At the DFT (LDA) level, O$_2$Pb$_3$S$_2$Ti$_3$ (C2, No. 5) shows an electronic density of states near the Fermi level (within about 0.2 eV) of 0.781 states/eV per atom and a maximum spin magnetic moment on a single atom of 0.000 μ_B.
At the rSCAN level, Ni4SiGe3 (Pm) (+2% uniaxial strain along [010]) shows an electronic density of states near the Fermi level (within about 0.2 eV) of 0.266 states/eV per atom.
According to Stillinger-Weber (force field), a sheet of WSeTe (+1.5% uniaxial strain along a shortest lattice vector) (remark: without LO-TO splitting) has a highest optical phonon frequency at Γ of 343 cm^-1.
At the DFT-r2SCAN level, AlAs$_3$Ga$_2$ (P3m1, No. 156) shows a calculated band-gap energy of 1.0 eV.